{"compound": "cubic IrSbTe", "space_group": "P2₁3", "method": "r²SCAN", "electric field gradient (EFG) Vzz at iridium nuclei [×10²¹ V/m²]": -9.13, "EFG asymmetry (Ir)": 0.00, "Ir NQCC (absolute value) [MHz]": 180, "frequency of the uppermost Ir NQR line [MHz]": 90.1}
{"compound": "monoclinic Ba₂CaSe₄Sr", "space_group": "P2/m", "method": "r2SCAN+rVV10 and r2SCAN", "polaron mass for holes [m₀]": 1.1}
{"compound": "tetragonal AuPtSc₂", "space_group": "P4/mmm", "system": "197Au Mössbauer spectrum", "method": "r²SCAN", "quadrupole splitting (QS) at the Au site [mm/s]": 0.04, "electric field gradient (EFG) Vzz at gold nuclei [×10²¹ V/m²]": 0.36, "EFG asymmetry (Au)": 0.00}
{"compound": "Dy4Te3S4", "space_group": "C2/m", "system": "S vacancy, site 4g at 0 0.28 0", "method": "DD-RSH-CAM", "remark": "further charges may be stable; 4f levels left out", "transition level ε(2+/0) measured from the VBM [eV]": 1.54, "transition level ε(2+/0) measured down from the CBM [eV]": 0.69}
{"compound": "orthorhombic PtZn₃Zr₄", "space_group": "Pmm2", "method": "r²SCAN", "electric field gradient (EFG) Vzz at platinum nuclei [×10²¹ V/m²]": 26.8, "EFG asymmetry (Pt)": 0.16}
{"compound": "monoclinic MnO₃Zn₂", "space_group": "Cc", "method": "r2SCAN+U", "rms displacement u_rms of Zn along [100] at T = 298 K [Å]": 0.092, "rms displacement of Zn along the b axis at 298 K [Å]": 0.091, "u_rms,∥c(Zn, 298 K) [Å]": 0.092, "rms displacement u_rms of Mn along [100] at T = 298 K [Å]": 0.096, "rms displacement of Mn along the b axis at 298 K [Å]": 0.094, "u_rms,∥c(Mn, 298 K) [Å]": 0.099}
{"compound": "SrBe2N2", "space_group": "I4/mcm", "system": "Mn on Be's site, in the growth that favours it most", "method": "r2SCAN with HSE06 band edges", "remark": "further charges may be stable", "E_f(q = +3, EF = E_VBM) [eV]": -0.50, "E_f(q = +2, EF = E_VBM) [eV]": -0.87, "E_f(q = +1, EF = E_VBM) [eV]": -0.02}
{"compound": "trigonal AgCaF₆Ga", "space_group": "P-31c", "system": "hole carriers", "method": "r2SCAN + SOC", "remark": "The holes are so heavy that they may hop rather than move in bands, which the calculation assumes", "maximum power factor divided by relaxation time at 300 K [×10¹⁰ W/(m K² s)]": 12, "maximum power factor divided by relaxation time at 600 K [×10¹⁰ W/(m K² s)]": 9.3}
{"compound": "a-S₀.₆₅Sb₀.₂₁Te₀.₁₄", "method": "r²SCAN", "static dielectric constant ε0": 13.285}
{"compound": "monoclinic Hf₃O₈Sr₂", "space_group": "C2/m", "system": "F dopant on an O site, 8j site at (0.1, 0.22, 0.89), most favorable growth conditions for the defect", "method": "r2SCAN with HSE06 band edges", "remark": "further charges may be stable", "formation energy with the Fermi level at midgap [eV]": -0.95}
{"compound": "rhombohedral Sb₂Te₃", "space_group": "R-3m", "system": "O dopant on a Te site, Wyck. 3a, frac. coords. 0 0 0, most defect-favoring growth limit", "method": "r2SCAN+rVV10 with HSE06 band edges", "remark": "further charges may be stable", "formation energy with the Fermi level at midgap [eV]": 1.33}
{"compound": "C14 Co₃Mo₂Si", "method": "r2SCAN + SOC", "magnetic anisotropy energy density [MJ/m³]": 0.49, "magneto-crystalline anisotropy energy E_MCA [meV per magnetic atom]": 0.073}
{"compound": "cubic N₁₂OP₆Zn₄", "space_group": "I-43m", "system": "evaluated at temperature T = 600 K", "method": "r²SCAN", "upper cut-off frequency enclosing 50% of the integrated spectral thermal conductivity κ(ω) for 100 nm grains [cm-1]": 90, "upper cut-off frequency enclosing 90% of the integrated spectral thermal conductivity κ(ω) for 100 nm grains [cm-1]": 478}
{"compound": "Im-3m V(110) on I-42d SiO2(110)", "method": "r2SCAN+rVV10", "remark": "this method failed a lab check: work of separation", "ideal work of separation [J/m2]": 1.53}
{"compound": "tetragonal GeLaSc", "space_group": "I4/mmm", "system": "neutral La vacancy, lanthanum-rich environment", "method": "r²SCAN", "remark": "ends as Sc on La's site beside a vacancy of Sc", "defect formation energy [eV]": 2.22}
{"compound": "I4/mmm Bi₂O₂Se(101) with a P6₃mc ZnS(10-10) [4H polytype] overlayer", "method": "r2SCAN+rVV10 with HSE06 band edges", "CBM of ZnS relative to Bi₂O₂Se [eV]": 1.58}